Computed values

Within rev-vdW-DF2, an ordered monolayer of the phosphonic acid C12H27O3P (R-PO(OH)2 → RPO3H* + ½ H2, R = dodecyl) on clean NiAl(110) (3.46 molecules per nm², 2 per cell) is found to have a number of gauche defects in the tails of 0 per cell, an average number of bonds formed with the substrate of 2 per molecule and a mean O_ads–Al_surf bond length of 1.90 Å.
C substituting for Si at the coincidence interface of B20 CoSi(001) with N-terminated TiN(111) (one solute atom per 1.15 nm², matched at 6:15 surface cells, rotated by 0°, TiN strained by 1.5% and -2.4%) was studied in RPBE (remark: the same calculation in r2SCAN missed its lab check; an idealized interface, with no sites tried inside the TiN; the host has moments that may be an artifact; the interface was relaxed in a higher electronic state), where its Rice-Wang embrittlement energy per solute atom, signed negative for embrittlers and positive for cohesion enhancers, solute ending up on the TiN fracture surface equals 0.59 eV.
Within DFT-PBEsol, tetragonal (P42/nmc) ZrO2 with La on 3.12% of the cation sites and H on 1.56% of the anion sites (stress-free, one quasi-random Zr31LaO63H cell) (remark: the same calculation in r2SCAN+rVV10 missed its lab check) is found to have an energy relative to the polar orthorhombic Pca2_1 phase of 29.3 meV per formula unit.
Within r2SCAN+rVV10, one Cr adatom at the A step of Ag(111), the step with a square microfacet is found to have a distance to the nearest Ag atom at the step's foot of 2.74 Å, a Bader charge at the foot of the step of 0.56 e and a Hirshfeld local magnetic moment magnitude at the bottom of the step of 4.56 Bohr magnetons.